DFT results

r²SCAN+rVV10 predicts that Lu2B4O9 in P-1 has a cell volume per atom of 8.8 Å3/atom.
PBEsol predicts that CrNb2B2 in P4/mbm has a magnetization M of 0.00 Bohr magnetons per atom.